Simulation summary

tetragonal FeAuO4 [I4_1md, tetragonal], 600 K | r2SCAN+U | upper cut-off frequency enclosing 50% of the integrated spectral thermal conductivity κ(ω) 76 1/cm | upper cut-off frequency enclosing 90% of the integrated spectral thermal conductivity κ(ω) 158 1/cm
wurtzite BeS, 600 K | DFT (r2SCAN) | upper cut-off frequency enclosing 50% of the integrated spectral thermal conductivity κ(ω) 157 1/cm | upper cut-off frequency enclosing 90% of the integrated spectral thermal conductivity κ(ω) 267 1/cm